Computed values

Q: What does DFT (PBEsol) give for Mg2C (Fm-3m) (-2.25% biaxial strain in the (001) plane, other dimensions held)?
A: The hole mass (harmonic mean over directions) is 0.683 m_e, the energy relative to the unstrained cell is 12.80 meV/atom and the mean in-plane stress, positive in tension is -7.146 GPa.